Simulation summary

## clean (110) facet of W, full inhibitor layer of (dimethylamino)trimethylsilane (bound by SiMe3(NMe2) → SiC5H14N* + ½ H2), grafting density 2.0 molecules/nm², 1.48 nm² simulation cell
r²SCAN+rVV10 results
mean surface-adsorbate Si-W bond length: 3.18 Å
mean surface-adsorbate C-W bond length: 2.36 Å
mean surface-adsorbate N-W bond length: 2.40 Å
mean Bader charge of the largest adsorbed fragment of a molecule: -0.68 e
inhibitor-induced change in the dipole moment of the cell, relative to the uninhibited surface, positive if its positive end points away from the surface: 1.73 e Å